Calculated properties

Within rev-vdW-DF2, the Ru(CH₃CH)/Ru(101̄5) adsorption system is found to have a shortest bond from adsorbate Ru to surface Ru of 2.47 Å, a closest C(ads)–Ru(surf) contact of 2.11 Å, a closest H(ads)–Ru(surf) contact of 1.86 Å, a length of the Ru–C bond in the adsorbed state of 2.05 Å, a longest C-H bond length in the adsorbate of 1.20 Å and a C-C bond length of the adsorbed species of 1.52 Å.
Within r2SCAN on r2SCAN+rVV10 geometries, a Zn atom (in CH3Zn; bonded to C, and to 2 O of the surface) of reacted ZnMe2 (split into CH3Zn (on O) and CH3 (on In)) on bare amorphous InGaZnO4 (coverage 0.86 per nm²) (remark: one small patch, and a learned potential made the glass; other products may be lower) is found to have an initial-state Bader charge of Zn (no core hole) of 1.01 e, a Bader atomic charge q(Zn) in the core-hole final state, hole charge counted of 1.59 e and a ΔN_Bader of the adsorbate (core-hole state minus ground state, overestimates charge transfer) of 0.21.